binary-encounter-Bethe (BEB) theory on G0W0 levels//ωB97X-D3(BJ) run on gaseous ZrClI, name: chloroiodozirconium (remark: not checked against measurements) finished: peak total electron-impact ionisation cross-section = 14.7 Å², electron energy at which the ionization cross section peaks = 57 eV
HSE06 (relaxed in HSE06) run on F occupying the oxygen site in a-InGaZnO₄ cooled from the melt at 3 K/ps, site: O, original bonds: O–Ga 1.89 Å, O–Ga 1.89 Å, O–Ga 1.92 Å (remark: a learned potential made the glass; not checked against measurements; one site in one model; one of its charges may have a lower form; includes a lasting rearrangement of the glass) finished: (1+/1-) charge transition level below the CBM = -0.76 eV
rev-vdW-DF2 run on a 4-layer stack of GaSe in AbbA BccB CaaC AccA stacking, sites lettered from the bottom, anions in capitals (remark: not checked against measurements; sensitive to the choice of valence shells) finished: out-of-plane distance between the interfacial atomic planes of layers 1 and 2 from the bottom = 3.214 Å, out-of-plane distance between the interfacial atomic planes of layers 2 and 3 from the bottom = 3.211 Å, out-of-plane distance between the interfacial atomic planes of layers 3 and 4 from the bottom = 3.255 Å
optB88-vdW//rev-vdW-DF2 run on H transfer from H₂O₂* to dmap*, giving Hdmap* and OOH*, on Ni(111), Hdmap: 1-dimethylamino-2-propanol, dmap: 1-dimethylamino-2-propoxide (remark: the same calculation in rev-vdW-DF2 missed its lab check; close to its periodic image, so may depend on the cell's size; no saddle was found on the path; a reactant or product has no intact minimum; further bonds break past the saddle) finished: energy of the highest point on the proposed path relative to the reactants adsorbed separately = 0.21 eV
hybrid DFT (HSE06) run on bixbyite In₂O₃, indium monovacancy next to a gallium dopant on an indium site, ground-state configuration in each charge state (remark: the supercell may bias an open shell's anisotropy; not checked against measurements) finished: lowest principal elastic dipole moment at charge 0 (positive sign: defect expands the lattice) = -9.6 eV, second-largest principal component of the elastic dipole tensor for charge state 0 (positive if the defect expands the lattice) = -5.5 eV, largest eigenvalue of the defect force-dipole tensor at charge 0 (positive when the defect expands the lattice) = -2.3 eV
r2SCAN ΔSCF on r2SCAN+rVV10 geometries run on bare Si0.5Ge0.5(100), with buckled dimers (p(2×2)), N atom (bonded to H and 2 C, and to Si of the surface) of intact adsorbed HNMe2, coverage 0.82 per nm² (remark: not checked against measurements; one random arrangement of the alloy) finished: ΔEB(N 1s) vs. gas-phase HNMe2 N bonded to H and 2 C = 1.32 eV, initial-state part of the N 1s shift (relative to N bonded to H and 2 C in gaseous HNMe2) = 3.96 eV, final-state (screening) part of the N 1s shift (relative to N bonded to H and 2 C in gaseous HNMe2) = -2.64 eV
PBEsol on rescaled r2SCAN geometries run on Al₃Hf (I4/mmm), free-standing [100] NW (diameter 0.62 nm), D0_22, 7-atom repeat unit (Al₅Hf₂), T = 300 K, axial transport (remark: not checked against measurements; very sensitive to the Fermi level; run without spin, though it may be magnetic) finished: ballistic conductance at E − EF = -0.2 eV = 1.26 G₀, ballistic conductance at E − EF = -0.1 eV = 1.27 G₀, ballistic conductance at E − EF = +0.1 eV = 3.88 G₀, ballistic conductance at E − EF = +0.2 eV = 3.77 G₀
PBE0-D3(BJ) on r2SCAN+rVV10 geometries run on ZrSiO₄ with an amorphous structure, one Kr atom, at the bottleneck in one periodic cell, closest contact 2.58 Å between Kr of the gas and O of the glass, opening centred 1.65 Å from the nearest atom of the undisturbed structure (remark: not checked against measurements; a learned potential made the glass; bonds of the glass change; what the saddle joins is unconfirmed) finished: permeation barrier (highest point on the lowest-barrier path through the glass, relative to the free gas) = 3.62 eV, migration energy Em (deepest site to the peak of the lowest-barrier path across the glass) = 3.64 eV